Q: What does r²SCAN+SOC give for ScZr$_8$ [P6/mmm]?
A: The theoretical E$_{gap}$ is 0.00 eV.

Q: What does HSE give for a Ni$_3$Si$_4$(11-20) slab [R-3m] (9.0 Å thick film)?
A: The theoretical E$_{gap}$ is 0.00 eV.

Q: What does r²SCAN give for a Ca$_2$Ni(001) slab [Cmcm] (9.9 Å thick film)?
A: The D(E) averaged from about 0.2 eV below to about 0.2 eV above E$_F$ is 0.720 states/eV per atom.

Task: estimate the HSE result for Ga substituting for Au (site 1 of 3) in Ca3Au4 [R-3] (1 in 16).
Answer: substitution energy E$_{sub}$ 0.89 eV